Simulation summary

We ran GGA-PBEsol on Al3PAsSb (P3m1) (cell parameters taken from Ga3PAsSb) and found that its bulk modulus B is 72 GPa.
When Pd6Ge2Si (P-6) is calculated with MACE-MPA-0 (machine-learned potential), the bulk modulus B is 147 GPa.
We ran DFT-LDA on K2ClF (P4/mmm) and found that its bulk modulus B is 28 GPa.
We ran MACE-MPA-0 (machine-learned potential) on Mn4GaAlC2 (P-6m2) and found that its bulk modulus B is 123 GPa.
When bcc Fe (Im-3m) is calculated with GGA-PBE, the bulk modulus B is 187 GPa. Experiment gives it a bulk modulus of 167 GPa (α (bcc), 300 K).
When Cu2ScGaO4 (P312) is calculated with MACE-MPA-0 (machine-learned potential), the bulk modulus B is 131 GPa.
We ran GGA-PBE on Cd7Ge (P4/mmm) and found that its bulk modulus B is 59 GPa.
When Sn2GeSi (R3m) is calculated with PET-OMAD-S (machine-learned potential), the bulk modulus B is 50 GPa.